Computed values

Compound & Symmetry & System & Functional & Result \\
\hline
Bi2PdO4 & I4mm & - & r2SCAN+rVV10 & calculated least direct gap 0.89 eV \\
Cs2CrO3 & Cmcm & - & DFT-r2SCAN & calculated band gap 1.2 eV \\
RbFeMo2O8 & P-3m1 & - & r2SCAN+U & lesser of the donor's d share of the valence edge and the acceptor's d share of the conduction edge 4 % \\
KAgCaF6 & R-3 & - & DFT-r2SCAN & volume 17 Å³ per atom \\
LiCaMg & Cmcm & - & DFT-r2SCAN & volume 28 Å³ per atom \\
EuHfO3 & R-3c & - & DFT-HSE06 & calculated band gap 2.3 eV \\
K2Ni2F9 & P-3m1 & - & r2SCAN+U & volume 14 Å³ per atom \\
NiPt2Zn & I4/mmm & double counting: fixed, kelvin: 600 & PBEsol+DMFT at 600 K with a fixed double counting & magnetic ions' share of the states at the poorer edge of the gap by DMFT, taken as 0 if there is no gap or a wide band sets it 0.0 % \\
Ba2BiCoO6 & I4/mmm & - & PBE+U & net moment 0.0 μB per atom \\
PbO & Aem2 & - & optB86b-vdW & net moment 0.0 μB per atom \\
InVI3 & R3c & - & DFT-r2SCAN & density 5.07 g/cm³; energy above competing phases 111 meV/atom; cohesive energy 2.80 eV/atom \\
Na2AuBi & Cmcm & - & DFT-HSE06 & calculated least direct gap 0.67 eV \\